First-principles data

* subsurface interstitial H under the Al-terminated RuAl(100) surface, 1.4 H atoms/nm², most stable site 2.15 to 4.3 Å deep: rev-vdW-DF2 lowest of the three vibrational frequencies of H (host atoms fixed) 1016 cm⁻¹, second lowest of the three H normal-mode frequencies in a rigid host 1045 cm⁻¹, highest of three vibrational eigenfrequencies with only the H atom free to move 1814 cm⁻¹